{"compound": "amorphous InGaZnO_x (In/Ga/Zn molar ratio 4/2/3)", "system": "O atom (bonded to 2 In and 2 Zn at 2.03 to 2.15 Å), defect-free, melt-quenched sample 6", "method": "HSE06 on r2SCAN geometries", "remark": "such values missed their lab check; a learned potential made the glass", "¹⁷O quadrupole coupling C_Q (eQV_zz/h) [MHz]": 3.09}
{"compound": "loss of one H atom from adsorbed CHNH to the Al/Sc-terminated Al3Sc(111) surface, leaving CNH* and H*", "method": "harmonic transition-state theory on optB88-vdW//rev-vdW-DF2", "remark": "the same calculation in rev-vdW-DF2 missed its lab check on barriers", "log10(kf/s⁻¹) at 200 °C": -2.1, "log10(kf/s⁻¹) at 300 °C": 0.6, "log10(kf/s⁻¹) at 400 °C": 2.5, "log10 kb (s⁻¹ per site, unit coverages) at 300 °C": 4.1}